First-principles data

Within DFT (r2SCAN), the (1 1 0) surface plane of Al₂Ir₃Mo [P4/mmm] (slab thickness = 12.2 Å) is found to have a density of states within about 0.2 eV of the Fermi level of 0.485 states/eV per atom. Within PBEsol+DMFT, Cd substituting for Zn in Sc4Co3Zn [P4/mmm] (1 in 4) is found to have a largest lasting moment of a d shell in the paramagnet of 0.300 μB and a largest instantaneous moment of a d shell of 1.451 μB. A neutral Ga vacancy (next to 3 P) in Ga4NP2Sb [P3m1] (32-atom cell) was studied in DFT-LDA, where its density of states within about 0.4 eV of the Fermi level equals 0.149 states/eV per atom. Within PET-OMAD-S (machine-learned potential), Al₆Nb₃Pt₆Ti [Pmm2] is found to have a formation energy of -0.62 eV per atom. Within DFT (r2SCAN), a neutral In-on-Ni antisite (InNi) (site 1 of 2) in InNi₆Sb [P6̄m2] (supercell of 24 atoms) is found to have a density of states within about 0.4 eV of the Fermi level of 0.692 states/eV per atom. Ag2Te2S [C2/m] was studied in DFT (r2SCAN) (remark: without LO-TO splitting), where its highest zone-center phonon frequency equals 308 cm⁻¹. A two-dimensional structure of SSb₂Te₂ [Pm] (1-layer slab) was studied in MACE-MPA-0+D3(BJ) (machine-learned potential), where its cleavage energy equals 0.44 J/m². A neutral Ca-on-Pd antisite (site 2 of 2) in CaYPd6 [P-6m2] (24-atom cell) was studied in HISS, where its density of states within about 0.4 eV of the Fermi level equals 0.215 states/eV per atom. Within DFT (r2SCAN), a C-for-As substitution (CAs) in AsBaO₅Pd [C2/c] (1 out of 4) (remark: doubtful: the moment doesn't fit the electron count, so bands are partly filled on this k-mesh) is found to have a net spin moment of the cell of 1.667 μB and a largest spin moment on one atom of 0.384 μB. Within PET-MAD-S 1.6 (machine-learned potential), the neutral Sc self-interstitial (Scᵢ) in GaNSc₂Zr [P4/mmm] (40-site supercell, all Δμ = 0 relative to the elemental phases) is found to have a formation energy of 4.24 eV. Within DFT (r2SCAN), Sn substituting for Nb in A15 Nb3Si [Pm-3n] (1 in 24) is found to have a lattice constant a of 5.117 Å, a mean distance from the doped site to its 14 nearest neighbours of 3.040 Å and a change in volume per atom of 1.103 %. The (1 1 0) surface plane of AgAl₂V [P4/mmm] (slab thickness = 9.7 Å) was studied in vdW-DF-C09, where its work function equals 4.22 eV. Au₄BiIn₄Sn₃ [Pm] was studied in DFT (r2SCAN), where its volume equals 25.1 Å³ per atom. Within PBE0, a Se-for-S substitution (SeS) (3-fold site) in AgAuS₂ [P2₁/c] (6.25% Se substitution) is found to have a computed widest gap near the Fermi level of 1.854 eV and a computed gap between filled and empty levels of 1.854 eV. Within PBEsol+DMFT, a Ru-for-Al substitution (RuAl) in AlPt₃ [P4/mbm] (1 out of 8) is found to have a largest lasting moment of a d shell in the paramagnet of 1.273 μB and a largest instantaneous moment of a d shell of 1.942 μB. The (1 1 0) surface plane of RuTaV₂ [F4̄3m] (slab thickness = 6.5 Å) was studied in DFT (PBEsol), where its density of states within about 0.2 eV of the Fermi level equals 1.238 states/eV per atom. Substitutional Mo (MoSe) in trigonal selenium [P3₁21] (5.56% Mo substitution) was studied in PBEsol+SOC (remark: doubtful: the moment doesn't fit the electron count, so bands are partly filled on this k-mesh), where its net spin moment of the cell equals 1.639 μB, its largest spin moment on one atom equals 1.063 μB and its largest orbital moment on one atom, in size equals 0.004 μB. The (0 1 0) surface plane of AlBInP₃ [Imm2] (slab thickness = 3.7 Å) was studied in DFT (PBEsol), where its mean distance to the nearest neighbour equals 2.139 Å, its distance between the film's outermost nuclei equals 3.531 Å and its shortest distance between two atoms equals 1.895 Å. Within rVV10, S₄Se₂Sn₂Ta [C2/m] is found to have a bulk modulus of 36 GPa. Within DFT (r2SCAN), Y substituting for Ra in RaO [Fm-3m] (1 in 16) (remark: doubtful: the moment doesn't fit the electron count, so bands are partly filled on this k-mesh) is found to have a net spin moment of the cell of 0.773 μB and a largest spin moment on one atom of 0.026 μB. An In-for-Sn substitution (InSn) in Ge₃SeSnTe₃ [Pm] (1 out of 4) was studied in DFT (r2SCAN), where its lattice constant a equals 7.256 Å, its lattice constant b equals 4.179 Å, its lattice constant c equals 7.840 Å, its mean distance from the doped site to its 6 nearest neighbours equals 3.119 Å and its change in volume per atom equals -0.814 %. Within WC, the (100) surface of Pd2Au3In8 [Cmmm] (9.2 Å film) (remark: doubtful: it includes the strain energy of another functional's geometry) is found to have a surface energy of 0.66 J/m². A Rb-for-Ba substitution (RbBa) in BaInPt₂ [P6₃/mmc] (1 out of 8) was studied in DFT (r2SCAN), where its lattice constant a equals 4.659 Å, its lattice constant c equals 11.19 Å, its mean distance from the doped site to its 14 nearest neighbours equals 3.688 Å and its change in volume per atom equals 0.977 %. A (10-10) film of MgIn2As2 (about 10 Å thick (on the ordered crystal's own axes), with Ga for the outermost In) was studied in hybrid DFT (HSE06), where its computed band gap equals 0.00 eV.